At the PBEsol level, AuCu2Sn4 (R-3m) shows a density of electronic states g(E) within roughly 0.2 eV on either side of the Fermi level of 0.401 states/eV per atom.